Calculated properties

Crystal; Case; Method; Remark; Result
outdiffusion of atomic oxygen at the silicon/titanium-terminated Ti₅Si₃(0001) surface; O overlayer of areal density 4.2 nm⁻² (2 atoms per cell), most weakly held atom rising from its optimal site 2.15 to 4.3 Å beneath the surface to its optimal site no more than 2.15 Å beneath it, remainder left adsorbed; RPBE on rescaled rev-vdW-DF2 geometries; "not checked against measurements; run without spin, though it may be magnetic"; overall classical barrier height (ZPE excluded) 2.71 eV
hydroxylated monoclinic ZrO2(001), with 7.5 bridging OH per nm²; "N atom (in C9H17N2Zr; bonded to 2 C and Zr, and to Zr of the surface) of the adsorbed product of the step O-H* + ZrCp(NMe2)3 → O-Zr(C5H5)(NMe2)2* + HNMe2, coverage 0.93 per nm²"; r2SCAN ΔSCF on r2SCAN+rVV10 geometries; "its lab check passed, but had no case like this; the product may have lower forms"; N 1s core-level binding energy (CLBE, from the surface's pre-adsorption vacuum level, aligned to one measured peak) 402.82 eV